Calculated properties

Task: estimate the harmonic transition-state theory on RPBE//rev-vdW-DF2 result for CH3NC* → CH2NC* + H* on Al/Co-terminated CoAl(110).
Answer: log10 k_fwd (s⁻¹) at 200 °C -0.5, log10 k_fwd (s⁻¹) at 300 °C 1.6, log10 k_fwd (s⁻¹) at 400 °C 3.2 and log10 of the reverse rate constant in s⁻¹ at 300 °C, per site at unit coverages 1.2

Task: estimate the harmonic transition-state theory on rev-vdW-DF2 result for CH2CO(ads) → CHCO(ads) + H(ads) on the Co(0001) surface (remark: this method missed its lab check on barriers).
Answer: log10 k_fwd (s⁻¹) at 200 °C 11.0, log10 k_fwd (s⁻¹) at 300 °C 11.4, log10 k_fwd (s⁻¹) at 400 °C 11.6, log10 of the reverse rate constant in s⁻¹ at 300 °C, per site at unit coverages 5.9 and log10 of the reaction probability per gas-surface collision at 300 °C 0.0

Q: What does harmonic transition-state theory on rev-vdW-DF2 give for the dissociation step *Ru(PF3)5 → *Ru(PF3)4 + *PF3 on the (0001) facet of Ru (remark: this method missed its lab check on barriers; the saddle is mainly another motion than the bond's breaking)?
A: The log10 k_fwd (s⁻¹) at 200 °C is 6.7, the log10 k_fwd (s⁻¹) at 300 °C is 7.5, the log10 k_fwd (s⁻¹) at 400 °C is 8.1, the log10 of the reverse rate constant in s⁻¹ at 300 °C, per site at unit coverages is -16.9 and the log10 of the reaction probability per gas-surface collision at 300 °C is -6.5.

Task: estimate the harmonic transition-state theory on r2SCAN+rVV10//rev-vdW-DF2 result for the reaction AlBrI* → AlI* + Br* on Al-terminated Al3Ta(110) (remark: the same calculation in rev-vdW-DF2 missed its lab check on barriers).
Answer: log10 k_fwd (s⁻¹) at 200 °C 6.7, log10 k_fwd (s⁻¹) at 300 °C 7.7 and log10 k_fwd (s⁻¹) at 400 °C 8.4

Q: What does harmonic transition-state theory on r2SCAN+rVV10//rev-vdW-DF2 give for the reaction MoH(Cp)* → MoH* + (Cp)* on Si-terminated Mo3Si(110) (remark: the same calculation in rev-vdW-DF2 missed its lab check on barriers)?
A: The log10 k_fwd (s⁻¹) at 200 °C is -13.6, the log10 k_fwd (s⁻¹) at 300 °C is -8.9, the log10 k_fwd (s⁻¹) at 400 °C is -5.5 and the log10 of the reverse rate constant in s⁻¹ at 300 °C, per site at unit coverages is 9.1.

Q: What does harmonic transition-state theory on RPBE//rev-vdW-DF2 give for scission of CH3C(O)CHCCH2* into CH3CCHCCH2* and O* on the (011) face of PtSi terminated by Si (axes b < a < c)?
A: The log10 k_fwd (s⁻¹) at 200 °C is -3.3, the log10 k_fwd (s⁻¹) at 300 °C is -0.5, the log10 k_fwd (s⁻¹) at 400 °C is 1.4 and the log10 of the reaction probability per gas-surface collision at 300 °C is -1.4.

Q: What does harmonic transition-state theory on rev-vdW-DF2 give for cleavage of hydrogen from surface-bound CH3CHCH2, with CH3CHCH and H both staying adsorbed, on θ-CuAl2(001) terminated by aluminum (remark: this method missed its lab check on barriers)?
A: The log10 k_fwd (s⁻¹) at 200 °C is -0.1, the log10 k_fwd (s⁻¹) at 300 °C is 2.2, the log10 k_fwd (s⁻¹) at 400 °C is 3.9, the log10 of the reverse rate constant in s⁻¹ at 300 °C, per site at unit coverages is 1.8 and the log10 of the reaction probability per gas-surface collision at 300 °C is -6.0.

Q: What does harmonic transition-state theory on r2SCAN+rVV10//rev-vdW-DF2 give for the reaction N2H4* + F* → NH2NH* + HF* on Ir(211) (remark: the same calculation in rev-vdW-DF2 missed its lab check on barriers)?
A: The 200 °C forward rate constant per site at unit coverages, log10(k/s⁻¹) is 9.1, the 300 °C forward rate constant per site at unit coverages, log10(k/s⁻¹) is 9.6, the 400 °C forward rate constant per site at unit coverages, log10(k/s⁻¹) is 10.0 and the log10 of the reverse rate constant in s⁻¹ at 300 °C, per site at unit coverages is 12.0.

Task: estimate the harmonic transition-state theory on optB88-vdW//rev-vdW-DF2 result for SiClF3(ads) → SiF3(ads) + Cl(ads) on Si-terminated TaSi2(10-12) (remark: the same calculation in rev-vdW-DF2 missed its lab check on barriers).
Answer: log10 k_fwd (s⁻¹) at 200 °C 6.4, log10 k_fwd (s⁻¹) at 300 °C 7.4, log10 k_fwd (s⁻¹) at 400 °C 8.1, log10 of the reverse rate constant in s⁻¹ at 300 °C, per site at unit coverages 0.8 and log10 of the reaction probability per gas-surface collision at 300 °C -5.4

Q: What does harmonic transition-state theory on optB88-vdW//rev-vdW-DF2 give for AlH3Br(ads) → AlH2Br(ads) + H(ads) on the W(110) surface (remark: the same calculation in rev-vdW-DF2 missed its lab check on barriers)?
A: The log10 k_fwd (s⁻¹) at 200 °C is 12.7, the log10 k_fwd (s⁻¹) at 300 °C is 12.7, the log10 k_fwd (s⁻¹) at 400 °C is 12.8 and the log10 of the reverse rate constant in s⁻¹ at 300 °C, per site at unit coverages is 10.8.

Task: estimate the harmonic transition-state theory on RPBE//rev-vdW-DF2 result for CH3C* → CH2C* + H* on Si/Ti-terminated Ti5Si3(0001) (remark: the program warned about an electronic state; its magnetic state may differ from rev-vdW-DF2's; the barrier may be too low, as DFT didn't follow the whole path).
Answer: log10 k_fwd (s⁻¹) at 200 °C 5.3, log10 k_fwd (s⁻¹) at 300 °C 6.7 and log10 k_fwd (s⁻¹) at 400 °C 7.6

Task: estimate the harmonic transition-state theory on optB88-vdW//rev-vdW-DF2 result for the surface reaction COH_ads → OH_ads + C_ads at the Co/Si-terminated (110) surface of CoSi2 (remark: the same calculation in rev-vdW-DF2 missed its lab check on barriers; the surface itself rearranges).
Answer: log10 k_fwd (s⁻¹) at 200 °C 2.2, log10 k_fwd (s⁻¹) at 300 °C 4.0, log10 k_fwd (s⁻¹) at 400 °C 5.2 and log10 of the reverse rate constant in s⁻¹ at 300 °C, per site at unit coverages -3.7